## Mo(C6H6)2 adsorbed on dried amorphous SiO2, with strained, exposed Si and 1.4 free OH per nm², coverage 0.69 per nm², intact
r2SCAN+rVV10 results
remark: this method missed its lab check; one small patch, and a learned potential made the glass; the surface is metastable, as it has a lower form
adsorption energy (negative if bound): -0.97 eV

## SiH2(NHtBu)2 adsorbed on bare monoclinic ZrO2(-111), molecular adsorbate, areal density 0.75 nm⁻²
r2SCAN+rVV10 results
remark: not checked against measurements
adsorption energy (negative if bound): -2.35 eV

## amorphous HfO2 bearing 6.7 OH per nm², with adsorbed MoO2Cl2, molecular adsorbate, areal density 0.84 nm⁻²
r2SCAN+rVV10 results
remark: not checked against measurements; one small patch, and a learned potential made the glass
adsorption energy (negative if bound): -1.93 eV

## HF adsorbed on diamond(100)-(2×1), with one H on each dimer atom, coverage 0.99 per nm², intact
r2SCAN+rVV10 results
remark: not checked against measurements
adsorption energy (negative if bound): -0.14 eV

## ClF3 adsorbed on Si0.5Ge0.5(100) with OH on the Si and H on the Ge of each dimer, on alternate sides of the row, molecular adsorbate, areal density 0.82 nm⁻²
r2SCAN+rVV10 results
remark: not checked against measurements; one random arrangement of the alloy; at best metastable, as a reacted form is lower in r2SCAN+rVV10
adsorption energy (negative if bound): -0.85 eV

## Cu(hfac)2 adsorbed on Al-terminated θ-CuAl2(001) precovered with 21.9 Cu per nm², 1.83 nm² cell, hfac: hexafluoroacetylacetonate
r2SCAN+rVV10//rev-vdW-DF2 results
remark: the same calculation in rev-vdW-DF2 missed its lab check on clean surfaces; the surface itself rearranges; the layer rearranges into a lower form than its reference; it may split as it lands; the layer is metastable
adsorption energy (negative if bound): -4.06 eV
change in adsorption energy from the clean surface (positive if weaker): 2.44 eV

## Al(CH3)2F* on Rh(111)
RPBE//rev-vdW-DF2 results
remark: the same calculation in rev-vdW-DF2 missed its lab check; some starts fell apart, so it may be short-lived
adsorption energy (negative if bound): -0.71 eV
formation energy (against Al(s), CH4(g), HF(g) and H2(g)): -0.67 eV

## tBuCOOH adsorbed on hydroxylated α-Al2O3(0001), with 15.3 bridging OH per nm², molecular adsorbate, areal density 0.73 nm⁻²
rev-vdW-DF2//r2SCAN+rVV10 results
remark: not checked against measurements
adsorption energy (negative if bound): -1.03 eV

## Al(CH3)3 adsorbed on Al/Ni-terminated NiAl(110) precovered with 7.5 CH3 per nm², 0.94 nm² cell
optB88-vdW//rev-vdW-DF2 results
remark: the same calculation in rev-vdW-DF2 missed its lab check on clean surfaces
adsorption energy (negative if bound): -0.73 eV

## acetic acid adsorbed on β-Si3N4(0001) with 6.0 F and 6.0 NH per nm², molecular adsorbate, areal density 0.67 nm⁻²
CCSD(T)-corrected RPA+rSE//r2SCAN+rVV10 results
remark: not checked against measurements
adsorption energy (negative if bound): -0.60 eV

## pyridine adsorbed on chlorinated rutile TiO2(110), with 2.6 terminal Cl and 2.6 bridging Cl per nm², molecular adsorbate, areal density 0.87 nm⁻²
RPBE-D3//r2SCAN+rVV10 results
remark: not checked against measurements; depends on the slab's thickness
adsorption energy (negative if bound): -1.34 eV

## NF3 adsorbed on the clean Pt(111) surface, molecular adsorbate, areal density 0.94 nm⁻²
vdW-DF2 results
remark: the same calculation in r2SCAN+rVV10 missed its lab check; at best metastable, as a reacted form is lower in r2SCAN+rVV10
adsorption energy (negative if bound): -0.18 eV

## MoF6/H:4H-SiC(0001), with each top-layer Si bonded to a single H, molecular adsorbate, areal density 1.02 nm⁻²
rev-vdW-DF2//r2SCAN+rVV10 results
remark: not checked against measurements; the gap nearly closes, so it's sensitive to the cell and method
adsorption energy (negative if bound): -0.20 eV

## adsorbed PH3 on Al/Ir-terminated IrAl(110)
rev-vdW-DF2 results
remark: this method missed its lab check
adsorption energy (negative if bound): -1.79 eV

## SiBr3I adsorbed on Si-terminated t-WSi2(112)
RPBE//rev-vdW-DF2 results
remark: the same calculation in rev-vdW-DF2 missed its lab check; an adsorbate has partly split
adsorption energy (negative if bound): 0.14 eV
formation energy (against HBr(g), SiH4(g), HI(g) and H2(g)): -2.41 eV

## atomic fluorine on the bare RuO2(110) surface, surface coverage 0.85 /nm²
vdW-DF2 results
remark: the same calculation in r2SCAN+rVV10 missed its lab check
adsorption energy (negative if bound): -3.81 eV
adsorption energy (against half a free F2 molecule): -2.90 eV